First-principles data

compound	symmetry	theory	result
Cs2SiF6	Fm-3m	r2SCAN+rVV10	shear modulus 8 GPa; Young's modulus 21 GPa
Na2ZnBr4	Pnma, #62	r2SCAN+rVV10	bulk modulus 18 GPa